{"formula": "Ga2Al2N3P", "sg": "No. 25", "case": "neutral aluminum vacancy (V_Al) (next to 2 N), simulation box of 32 atoms", "xc": "PBE", "density of states within about 0.4 eV of the Fermi level [states/eV per atom]": 0.125}
{"formula": "Ti2TaNbAl12", "sg": "Pmmm", "case": "neutral Ta-on-Ti antisite, 32-atom cell", "xc": "LDA", "density of states within about 0.4 eV of the Fermi level [states/eV per atom]": 0.283}